Calculated properties

According to r²SCAN, Ni4Mn2TaZrSb4 (space group I-4, tetragonal) has a shear modulus of 65 GPa and a Young's modulus E of 166 GPa.
At the HSE06 level, pyrite-type RuS2 (space group Pa-3) shows a calculated Eg^dir of 2.40 eV and a crystallographic density Dx of 6.25 g/cc. Measurements on it find a smallest direct gap of 1.85 eV and a density of 6.22 g/cm³ (laurite, from X-ray cell).
At the r2SCAN+rVV10 level, InCd2SbTe2 (space group Pmn21, orthorhombic) shows a crystallographic density Dx of 5.73 g/cc, an energy above the convex hull of competing phases of 10 meV per atom and an E_coh of 2.59 eV/atom.
According to DD-r2SCANH with spin-orbit coupling, ScSbO4 (space group P2/c) has a smallest vertical gap relative to the band gap Eg, both from DD-r2SCANH of 0.04 eV.
According to r²SCAN, Os5Zr4Sc (space group P4/m, tetragonal) has a crystallographic density Dx of 13.05 g/cc, an energy above the convex hull of competing phases of 0 meV per atom, an E_coh of 7.36 eV/atom and a DOS at EF of 0.20 per eV per atom.
According to r²SCAN, Y3Sc2Al3O12 (space group Ia-3d) has a shear modulus of 92 GPa and a Young's modulus E of 234 GPa.
At the r²SCAN level, K2Al4SnTe8 (space group C2) shows a crystallographic density Dx of 4.42 g/cc, an energy above the convex hull of competing phases of 34 meV per atom and an E_coh of 3.21 eV/atom.
According to PBEsol, a MgLa2SiO6(10-14) slab (space group R-3, rhombohedral) has a surface energy γ of 1.21 J/m².